Calculated properties

ZnGeNAs in No. 156, at 5 GPa by PBE => theoretical electronic band gap 0.00 eV